Simulation summary

gas-phase proton-transfer reaction TiBr₃F + HF → TiBr₂F₂ + HBr by transition-state theory with Eckart tunneling on CCSD(T)//ωB97X-D3(BJ) (remark: the same calculation in ωB97M-V missed its lab check on rates; its basis overbinds saddles with such heavy atoms, so the barrier is probably too low) → log10 k_HPL at 100 °C (k in cm³/molecule/s) -18.8, log10 k_HPL at 200 °C (k in cm³/molecule/s) -17.6, log10 k_HPL at 300 °C (k in cm³/molecule/s) -16.8, log10 k_HPL at 400 °C (k in cm³/molecule/s) -16.2
gas-phase protolysis NbH3Cp2 + HI → NbH3CpI + CpH by transition-state theory with Eckart tunneling on PW6B95-D3(BJ)//ωB97X-D3(BJ) (remark: the same calculation in ωB97M-V missed its lab check on rates; one step's saddle wasn't found in DFT) → log10 k_HPL at 100 °C (k in cm³/molecule/s) -31.7, log10 k_HPL at 200 °C (k in cm³/molecule/s) -27.7, log10 k_HPL at 300 °C (k in cm³/molecule/s) -25.1, log10 k_HPL at 400 °C (k in cm³/molecule/s) -23.3
gas-phase silylation Co(tmeda)Cl2 + SiHCl3 → Co(SiCl3)(tmeda)Cl + HCl, tmeda: tetramethylethylenediamine by transition-state theory with Eckart tunneling on ωB97M-V//ωB97X-D3(BJ) (remark: not checked against measurements) → log10 k_HPL at 100 °C (k in cm³/molecule/s) -37.0, log10 k_HPL at 200 °C (k in cm³/molecule/s) -32.4, log10 k_HPL at 300 °C (k in cm³/molecule/s) -29.4, log10 k_HPL at 400 °C (k in cm³/molecule/s) -27.3
gas-phase proton-transfer reaction WO(NH₂)₂F₂ + NH₃ → WO(NH₂)₃F + HF by transition-state theory with Eckart tunneling on r2SCAN-D4//ωB97X-D3(BJ) (remark: the same calculation in ωB97M-V missed its lab check on rates) → log10 k_HPL at 100 °C (k in cm³/molecule/s) -18.7, log10 k_HPL at 200 °C (k in cm³/molecule/s) -17.6, log10 k_HPL at 300 °C (k in cm³/molecule/s) -16.8, log10 k_HPL at 400 °C (k in cm³/molecule/s) -16.3
Zn(C₂H₅)₂ + (CH₃)₃CNH₂ → Zn((CH₃)₃CNH)(C₂H₅) + C₂H₆ (protonolysis, gas phase) by transition-state theory with Eckart tunneling on PW6B95-D3(BJ)//ωB97X-D3(BJ) (remark: the same calculation in ωB97M-V missed its lab check on rates) → log10 k_HPL at 100 °C (k in cm³/molecule/s) -27.4, log10 k_HPL at 200 °C (k in cm³/molecule/s) -25.1, log10 k_HPL at 300 °C (k in cm³/molecule/s) -23.4, log10 k_HPL at 400 °C (k in cm³/molecule/s) -22.2
the gas-phase protolysis SnCl4 + (CH3)2NNH2 → Sn(CH3N(CH3)NH)Cl3 + HCl by transition-state theory with Eckart tunneling on r2SCAN-D4//ωB97X-D3(BJ) (remark: the same calculation in ωB97M-V missed its lab check on rates) → log10 k_HPL at 100 °C (k in cm³/molecule/s) -20.0, log10 k_HPL at 200 °C (k in cm³/molecule/s) -18.9, log10 k_HPL at 300 °C (k in cm³/molecule/s) -18.1, log10 k_HPL at 400 °C (k in cm³/molecule/s) -17.6
ligand-exchange pathway from MoO₂F₂ + SiCl₄ to MoO₂ClF + SiCl₃F in the gas phase by transition-state theory with Eckart tunneling on PW6B95-D3(BJ)//ωB97X-D3(BJ) (remark: not checked against measurements) → log10 k_HPL at 100 °C (k in cm³/molecule/s) -23.2, log10 k_HPL at 200 °C (k in cm³/molecule/s) -21.4, log10 k_HPL at 300 °C (k in cm³/molecule/s) -20.2, log10 k_HPL at 400 °C (k in cm³/molecule/s) -19.4
the gas-phase ligand exchange VCl4 + SiH2Cl2 → VHCl3 + SiHCl3 by transition-state theory with Eckart tunneling on PBE0-D3(BJ)//ωB97X-D3(BJ) (remark: not checked against measurements) → log10 k_HPL at 100 °C (k in cm³/molecule/s) -26.7, log10 k_HPL at 200 °C (k in cm³/molecule/s) -24.1, log10 k_HPL at 300 °C (k in cm³/molecule/s) -22.4, log10 k_HPL at 400 °C (k in cm³/molecule/s) -21.2
gas-phase proton-transfer reaction TiFI₃ + HI → TiI₄ + HF by transition-state theory with Eckart tunneling on ωB97M-V//ωB97X-D3(BJ) (remark: this method missed its lab check on rates) → log10 k_HPL at 100 °C (k in cm³/molecule/s) -24.7, log10 k_HPL at 200 °C (k in cm³/molecule/s) -22.4, log10 k_HPL at 300 °C (k in cm³/molecule/s) -20.9, log10 k_HPL at 400 °C (k in cm³/molecule/s) -19.8
gas-phase proton-transfer reaction SnCl₄ + CH₃CH₂OH → Sn(CH₃CH₂O)Cl₃ + HCl by transition-state theory with Eckart tunneling on CCSD(T)//ωB97X-D3(BJ) (remark: the same calculation in ωB97M-V missed its lab check on rates; its basis overbinds saddles with such heavy atoms, so the barrier is probably too low) → log10 k_HPL at 100 °C (k in cm³/molecule/s) -20.4, log10 k_HPL at 200 °C (k in cm³/molecule/s) -19.1, log10 k_HPL at 300 °C (k in cm³/molecule/s) -18.3, log10 k_HPL at 400 °C (k in cm³/molecule/s) -17.7
the gas-phase protolysis WOF4 + CH3SH → WO(CH3S)F3 + HF by transition-state theory with Eckart tunneling on PBE0-D3(BJ)//ωB97X-D3(BJ) (remark: the same calculation in ωB97M-V missed its lab check on rates) → log10 k_HPL at 100 °C (k in cm³/molecule/s) -19.0, log10 k_HPL at 200 °C (k in cm³/molecule/s) -18.0, log10 k_HPL at 300 °C (k in cm³/molecule/s) -17.3, log10 k_HPL at 400 °C (k in cm³/molecule/s) -16.7
gas-phase proton-transfer reaction Ta(OH)I₄ + H₂O → Ta(OH)₂I₃ + HI by transition-state theory with Eckart tunneling on CCSD(T)//ωB97X-D3(BJ) (remark: the same calculation in ωB97M-V missed its lab check on rates; its basis overbinds saddles with such heavy atoms, so the barrier is probably too low) → log10 k_HPL at 100 °C (k in cm³/molecule/s) -15.3, log10 k_HPL at 200 °C (k in cm³/molecule/s) -15.0, log10 k_HPL at 300 °C (k in cm³/molecule/s) -14.8, log10 k_HPL at 400 °C (k in cm³/molecule/s) -14.6